Computed values

gaseous trifluoroacetylacetone (enol) (Htfac), C atom (bonded to H and 2 C), molecule in isolation by HSE06 ΔSCF on r2SCAN+rVV10 geometries → C 1s binding energy (referenced to the vacuum level, calibrated to one measured line) 290.95 eV, C 1s XPS peak shift in binding energy, referenced to C with 4 bonded H neighbours in CH₄ vapour 0.11 eV
gas-phase ion-pair formation e⁻ + Si(NMe2)3(OH) → Si(NMe2)3⁺ + OH⁻ + e⁻ by r2SCAN-D4//ωB97X-D3(BJ) (remark: not checked against measurements) → thermochemical threshold at 0 K 8.84 eV
scandium monosilicide (Cmcm), Oᵢ by RPBE + defect scattering theory (remark: not checked against measurements) → direction-averaged residual resistivity per atomic percent in the dilute limit 27.7 μΩ cm per at.%
[AuI₃]²⁻ dianion in the aqueous phase, trigonal planar, singlet by B3LYP-D4/C-PCM with no outer waters → shortest Au–I bond length 2.750 Å, d_max(Au–I) 2.945 Å
isolated Ni adatom on an unsupported 1T-PtSe₂ monolayer by rev-vdW-DF2 → stable charge state at midgap Fermi level 0.00 e
gas-phase ion-pair formation e⁻ + MoO2Me → Mo(O)Me⁺ + O⁻ + e⁻ by r2SCAN-D4//ωB97X-D3(BJ) (remark: not checked against measurements) → thermochemical threshold at 0 K 12.86 eV
one added water molecule (whole or as two hydroxyls) in amorphous In-Ga-Zn oxide (In:Ga:Zn = 5:1:6), at a site beside a void where it rests at charge 0 as two hydroxyls, with O bonded to Zn at 1.99 Å, In at 2.30 Å, In at 2.47 Å, and O bonded to Zn at 2.01 Å, Zn at 2.03 Å, In at 2.16 Å, Fermi level at the conduction band minimum, against water vapour by HSE06 hybrid DFT (remark: a learned potential made the glass; not checked against measurements, and a related check on crystals missed; without dispersion; one site in one model) → formation energy of the defect in the 0 charge state -1.07 eV
gaseous Ni(iPr-amd), name: (N,N'-diisopropylacetamidinato)nickel by ωB97M-V//ωB97X-D3(BJ) (remark: spin-contaminated; lacks the spin-orbit correction) → E(anion, rearranged minimum) − E(anion, neutral geometry) -0.24 eV
dissociation of CH₃CH₂CH₂CH₂* into CH₃CH₂CH₂CH* and H* on Si-terminated hexagonal MoSi₂(101̄1) by rev-vdW-DF2 (remark: this method missed its lab check) → Ea from the adsorbed reactant 0.79 eV
elementary step MoO(HCl)(NH)Cl₂* → MoO(NH)Cl₂* + HCl* on the Mo/N termination of β-Mo₂N(001) by RPBE//rev-vdW-DF2 (remark: only an estimate, as no saddle converged; the top lies below the separated reactants or products) → Ea from the adsorbed reactant 0.00 eV
gaseous SbOF, name: fluorooxoantimony by ωB97M-V//ωB97X-D3(BJ) → weight of Sb-centered 5p orbitals in the relaxed anion's excess-electron orbital 71 %, weight of O-centered 2p orbitals in the relaxed anion's excess-electron orbital 22 %, rms radius of the added electron's orbital at the anion equilibrium geometry 1.9 Å
a free-standing (211) film of 4 cation layers cut from antipolar orthorhombic (Pbca) HfO2, indexed on a 10.0 × 5.2 × 5.0 Å cell, bare by r2SCAN+rVV10 (remark: not checked against measurements) → surface stress σs parallel to the 7.25 Å side of the cell (+ tensile, − compressive) 4.00 N/m, surface stress τ transverse to the 7.25 Å unit-cell edge (τ > 0 tensile) 4.06 N/m, magnitude of the shear component of the surface stress along the 7.25 Å axis 0.14 N/m
reaction RuHCl₃(g) + e⁻ → RuCl₃⁻(g) + H(g) by CCSD(T)//ωB97X-D3(BJ) (remark: not checked against measurements; a large triples correction; a ground state's spin is unsure) → thermochemical threshold at 0 K -1.44 eV
low-density amorphous SiO₂, reaction Si-O + HF → Si-F + H-O of one molecule with one Si-O bond, single 1.61 Å bond picked for low TS energy, attacked Si 4-fold coordinated by O, leaving O 2-fold coordinated by Si, bond angle at that O 125° by transition-state theory on r2SCAN+rVV10 (remark: not checked against measurements; the glass is a bond-switching model; the highest of 2 saddles; no tunnelling or back reaction) → base-10 logarithm of the ZPE-inclusive rate prefactor in s⁻¹ at 900 °C 11.9
Rh(NH₂)₂⁻(g) → Rh(NH₂)⁻(g) + NH₂(g) by ωB97M-V//ωB97X-D3(BJ) (remark: not checked against measurements; a ground state's spin is unsure; spin-contaminated) → fragmentation energy at 0 K 3.33 eV
Cu (Fm-3m), Ru on Cu's site by RPBE + defect scattering theory → Δρ0/c in the dilute limit 9.22 μΩ cm per at.%
β-Si₃N₄(0001) functionalized with NH₂ at 6.0/nm² and NH at 6.0/nm², band of the N-H stretch of weakly hydrogen-bonded NH bonded to two Si (one mode per cell) at the reacting site before the step N-H* + Hf(NMe2)4 → N-Hf(NMe2)3* + HNMe2, supercell cross-section 1.5 nm² by GGA-PBEsol (remark: such values missed their lab check in r2SCAN+rVV10) → vibrational frequency in the harmonic approximation 3162 cm^-1
yttrium and niobium co-doped ZrO₂, monoclinic P21/c polymorph, 6.25% and 6.25% of cation sites respectively, epitaxial constraint: polar phase (001), biaxial strain -2%, orientation of lowest energy for this phase, 1 SQS, Zr₂₈Y₂Nb₂O₆₄ by r2SCAN+rVV10 → average dynamical charge of Y, Born (transverse) 4.02 e, average dynamical charge of Zr, Born (transverse) 5.33 e, average dynamical charge of Nb, Born (transverse) 6.31 e, average dynamical charge of O, Born (transverse) -2.66 e
zinc-blende SiGe, Nb_Si, ordered alloy, total magnetic moment 0 μB for q = +1 and 1 μB for q = 0 by HISS (remark: one charge would lose its carrier to a band; such values missed their lab check) → lattice relaxation energy in charge state +1, starting from the relaxed structure of charge state 0 0.03 eV, lattice relaxation energy in charge state 0, starting from the relaxed structure of charge state +1 0.62 eV
reaction Al(SiH₃)Cl(g) → AlCl(g) + SiH₃(g) by ωB97M-V//ωB97X-D3(BJ) (remark: not checked against measurements) → bond dissociation energy D_0 0.87 eV
boron phosphide (F4̄3m), Si substituting for B at the (111) coherent twin boundary, rotation-type twin, net charge +1, vs. the equivalent bulk site on whichever side of the polar fault is lower in energy by r2SCAN (VASP) (remark: not checked against measurements; uncertain by about 0.005 eV from the potential step across the fault) → site energy at 1.0 Å from the fault center toward the anion face (hexagonal stacking) -0.050 eV, relative energy of the site with local cubic stacking 1.6 Å from the fault midplane on the cation-face side 0.003 eV, site energy E_site in cubic (ABC) stacking at a distance of 3.6 Å from the central plane of the fault in the anion-face direction -0.004 eV, relative energy of the site with local cubic stacking 4.3 Å from the fault midplane on the cation-face side 0.045 eV, relative energy of the site with local cubic stacking 6.9 Å from the fault midplane on the cation-face side 0.045 eV
alpha-gallium oxide (R3̄c), Na_Ga, q = -2, defect density 1×10²⁰ cm⁻³, without phonon-carrier scattering, orientational average by HSE06 (partly with r2SCAN force constants) + T-matrix and Boltzmann transport (remark: the same calculation in r2SCAN missed its lab check on dopants that give free carriers) → lattice thermal conductivity at 300 K with defect scattering from the mass difference only 14.4 W/mK
α-alumina, nearest-neighbor F_O–F_O pair, most favourable atomic arrangement for each defect charge by DD-r2SCAN (remark: the pair may not be bound; not checked against measurements) → min eig(Pij), elastic dipole tensor, q = +2, EF − E_VBM = 0 (positive for expansion) -1.2 eV, middle eigenvalue of the elastic dipole tensor, charge state +2, EF at the valence band maximum (positive for lattice expansion) 1.9 eV, highest principal component of the elastic dipole tensor, P_max (charge state +2, Fermi level at the valence band maximum, positive for expansion of the host) 17.8 eV
AlN(10-10), with one NH2 on each top Al and one H on each top N, surface N atom (bonded to 3 Al, and to Al of the adsorbate; 1.7 Å below the adsorbate-free surface's top heavy atom) beside the adsorbed product of the step N-H* + AlMe2(OiPr) → N-AlMe(OiPr)* + CH4, coverage 1.08 per nm² by PBEsol ΔSCF on r2SCAN+rVV10 geometries (remark: its lab check passed, but had no case like this; the product may have lower forms) → N 1s XPS peak position on a binding-energy scale zeroed at the adsorbate-free surface's vacuum level and calibrated with one measured line 401.05 eV, N 1s binding energy shift relative to the substrate peak 0.11 eV